Computed values

MACE-MPA-0 (machine-learned potential) gives orthorhombic PtNiGeSi (Pmn2₁) (+1.5% uniaxial strain along [010]) a volume per atom of 14.6 Å³/atom.